Within r2SCAN, ZnGaPS [R3m] is found to have a r2SCAN Boltzmann-transport lattice thermal conductivity κl along the best-conducting direction at 300 K of 33.10 W/mK. alpha-LiGaO2 [R-3m] was studied in r2SCAN, where its r2SCAN Boltzmann-transport lattice thermal conductivity κl along the best-conducting direction at 300 K equals 13.20 W/mK. Within r2SCAN+rVV10, α-Al4SiC4 is found to have a r2SCAN Boltzmann-transport lattice thermal conductivity κl along the best-conducting direction at 300 K of 33.59 W/mK and an increase in lattice thermal conductivity on isotopic purification at 300 K (dispersion-corrected r2SCAN) of 0.85 %. CsPt2S3 [R-3m] was studied in r2SCAN, where its r2SCAN Boltzmann-transport lattice thermal conductivity κl along the best-conducting direction at 300 K equals 3.78 W/mK. Rb2W2O7 [P21/c] was studied in r2SCAN, where its r2SCAN Boltzmann-transport lattice thermal conductivity κl along the best-conducting direction at 300 K equals 3.83 W/mK. brownmillerite Sr2In2O5 [Ima2] was studied in r2SCAN, where its r2SCAN Boltzmann-transport lattice thermal conductivity κl along the best-conducting direction at 300 K equals 2.60 W/mK. ordered Hg0.2Cd0.8S [I-4m2] (temperature: 300) was studied in r2SCAN, where its r2SCAN Boltzmann-transport lattice thermal conductivity κl along the best-conducting direction at 300 K equals 2.85 W/mK, its r2SCAN-BTE orientationally averaged lattice thermal conductivity at 300 K in the isotopically pure limit equals 2.40 W/mK, its proportion of heat-carrying phonon scattering due to four-phonon interactions in an r2SCAN BTE calculation at 300 K equals 31.8 %, its thermal-conductivity-weighted median phonon mean free path at 300 K from r2SCAN BTE calculations equals 16.3 nm, its κL along a at 300 K (BTE, r2SCAN) equals 2.85 W/mK and its lattice contribution to the thermal conductivity along b at 300 K (Boltzmann transport, r2SCAN meta-GGA) equals 2.85 W/mK. ScSI [Pmmn] was studied in r2SCAN+rVV10, where its r2SCAN Boltzmann-transport lattice thermal conductivity κl along the best-conducting direction at 300 K equals 6.72 W/mK.